Computed values

We ran PBEsol on a neutral Al vacancy (next to 4 As) in GaAl3PAs3 (P3m1) (32-atom cell, from the pure elements) (remark: doubtful) and found that its formation enthalpy is 3.65 eV.

We ran PBEsol on neutral Rh_Ga in La-Rh-Ga compound La3Rh4Ga2 (C2/m) (27-atom cell, from the pure elements) and found that its formation enthalpy is 1.05 eV.